DFT results

- rutile cell of 8 TiO2 formula units with 2 Ti replaced with Sc and 1 O atom removed, lowest arrangement found, (101) film clamped to the lattice of IrO2, space group P1: GGA-PBEsol (remark: not checked against measurements; the film keeps a shear from its dopants' order) in-plane epitaxial strain applied through basal lattice constant a (positive for tension) -3.75 %, imposed in-plane lattice strain via the c-axis length (+ = tensile) 3.66 %
- rutile cell of 8 TiO2 formula units with 1 Ti replaced with Mg and 1 O atom removed, lowest arrangement found, (101) film clamped to the lattice of SnO2, space group P1: r2SCAN+rVV10 (remark: not checked against measurements; for one orientation of the dopants; the film keeps a shear from its dopants' order) in-plane epitaxial strain applied through basal lattice constant a (positive for tension) 3.23 %, imposed in-plane lattice strain via the c-axis length (+ = tensile) 7.34 %
- rutile TiO2 with 2 Y for Ti and 1 O vacancy in 8 formula units, lowest arrangement found, (101) film clamped to the lattice of MoO2, space group P1: r2SCAN+rVV10 (remark: not checked against measurements; the film keeps a shear from its dopants' order) in-plane epitaxial strain applied through basal lattice constant a (positive for tension) 2.34 %, imposed in-plane lattice strain via the c-axis length (+ = tensile) -11.35 %